{"formula": "4H-silicon carbide", "case": "hydrogen–nitrogen complex (H_i–N_i), 4H polytype, charge 0, Cs symmetry, local vibrational mode: the highest of 8, mainly a stretch of C-H", "xc": "PBEsol at r2SCAN's lattice", "ω_harm [cm-1]": 2812}
{"formula": "rutile GeO2", "sg": "P42/mnm", "case": "Ga on Ge's site next to interstitial H, charge 0, C1 symmetry, local vibrational mode: the 3rd highest of 3, a bend or wag of H across its bond to O", "xc": "HSE06 at r2SCAN's lattice", "remark": "may lie within the host's longitudinal optical band", "ω_harm [cm-1]": 881}
{"formula": "β-Si3N4(0001) (NH2: 6.0 nm⁻², NH: 6.0 nm⁻²)", "case": "band of the Si-N stretch of NH2 bonded to Si (mixed with the motion of the slab's own bonds; one mode per cell) at the reacting site before the step N-H* + SiMe3Cl → N-SiMe3* + HCl, 1.5 nm² supercell", "xc": "r2SCAN+rVV10", "remark": "such values missed their lab check in r2SCAN+rVV10", "harmonic vibrational wavenumber ν̃ [cm-1]": 837, "harmonic frequency with H replaced by D [cm-1]": 794}
{"formula": "amorphous SiO2 with 4.1 OH/nm²", "case": "band of the antisymmetric deformation of CH3 bonded to Si (6 modes per cell) at the reacting site after the step O-H* + SiMe3(OEt) → O-SiMe3* + EtOH, 1.5 nm² supercell", "xc": "rev-vdW-DF2", "remark": "such values missed their lab check in r2SCAN+rVV10; one small patch, and a learned potential made the glass; the product may have lower forms", "intensity-weighted band centre (harmonic) [cm-1]": 1409}